formula  symmetry  case  method  remark  result
Ba2Zn3Ga4Sn  P-4m2, tetragonal  neutral vacant Ga site (VGa) (site 1 of 3), 30-atom cell  r2SCAN+SOC  -  electronic density of states near the Fermi level (within about 0.4 eV) 0.342 states/eV per atom
RuRh3Co2Al6  P4/mmm, tetragonal  neutral vacant Co site (VCo), 48-atom cell, from the pure elements  r2SCAN+rVV10  doubtful: it includes the strain energy of another functional's geometry  formation energy E_f 1.5 eV